Calculated properties

## K2LiIrH6 (P-3m1)
DFT-r2SCAN results
E_form: -0.54 eV per atom

## AgGaNb2S5 (C2)
r2SCAN+rVV10 results
cell volume per atom: 20.7 Å³/atom

## BaPbCr2O5 (P1)
r2SCAN+U results
cell volume per atom: 15.0 Å³/atom

## BaHfSe3 (Pnma), (101) surface
r2SCAN+rVV10 results
VBM depth below vacuum: 5.20 eV

## palladium metaarsenate (PdAs2O6) (P-31m)
DFT-r2SCAN results
calculated electronic band gap: 1.91 eV

## Mg2BPN4 (I-4)
DFT-r2SCAN results
E_form: -1.04 eV per atom

## Ba2Ru2O7 (Fd-3m)
DFT-r2SCAN results
net magnetic moment μ: 0.03 μB/atom

## Mn3SiBi2 (Amm2)
r2SCAN+rVV10 results
net magnetic moment μ: 0.21 μB/atom

## Ca2Cu5CoO8 (P-4m2)
r2SCAN+U results
cell volume per atom: 10.8 Å³/atom

## Fe3MoO6 (R-3), start: HSE06
DFT (HSE06) results
HSE06 generalized Kohn–Sham gap underlying the G₀W₀ calculation: 0.86 eV

## SiSO4 (P1)
r2SCAN+rVV10 results
E_form: -2.02 eV per atom

## Al2WO5 (P-1)
DFT-r2SCAN results
calculated minimum vertical gap between the valence and conduction bands: 1.08 eV

## BiFe2SbO8 (Imm2)
r2SCAN+U results
site magnetic moment (max.): 3.99 μB
saturation magnetic polarisation Js: 0.00 T
energy change from FM to the most stable non-FM ordering: -102.5 meV per magnetic atom

## AgIn4GeSb3 (P-43m)
a learned potential, on a structure that the potential relaxed and DFT didn't results
volume after relaxation with a machine-learning interatomic potential instead of DFT: 29.52 Å³/atom
energy of formation ΔEf from a machine-learned interatomic potential at the geometry optimized with that potential rather than DFT: -0.024 eV per atom
MLP-predicted formation energy with respect to competing phases for a structure relaxed by the MLP only, without DFT: 116 meV per atom

## SrLa2MnO6 (Cc)
r2SCAN+U results
E_form: -3.10 eV per atom

## Y3CuO5 (P21/m)
DFT-r2SCAN results
net magnetic moment μ: 0.00 μB/atom

## AgScTe3 (Pnma), treated as non-magnetic
r2SCAN+rVV10 results
E_form: -0.68 eV per atom

## TiTaO4 (Pmma)
r2SCAN+U results
volumetric mass density: 6.43 g/cm³
total DOS at the Fermi energy: 0.261 per eV per atom

## TaW2Ge (P4/nmm)
DFT-r2SCAN results
volumetric mass density: 15.96 g/cm³
E_compound − E_competing phases: 122 meV per atom
E_coh: 6.99 eV per atom
total DOS at the Fermi energy: 0.33 per eV per atom

## Mn3Te2Cl4 (P21/c)
r2SCAN+rVV10 results
calculated electronic band gap: 0.39 eV

## ZrNb3Fe8(01-13) surface (P-3m1)
DFT-r2SCAN results
surface energy: 2.63 J/m^2

## NiSc2O4 (P4122)
r2SCAN+U results
site magnetic moment (max.): 1.70 μB
saturation magnetic polarisation Js: 0.00 T
energy change from FM to the most stable non-FM ordering: -1 meV per magnetic atom

## MgMn4Ge3 (P4mm)
DFT-r2SCAN results
cell volume per atom: 16.3 Å³/atom

## TaMoO4(110) surface (I41md)
r2SCAN+U results
surface energy: 1.38 J/m^2